Computed values

W$_4$Pd$_5$Pt$_3$ (C2, no. 5)
functional: r2SCAN meta-GGA
W-site bond length averaged over the 12 nearest neighbours: 2.767 Å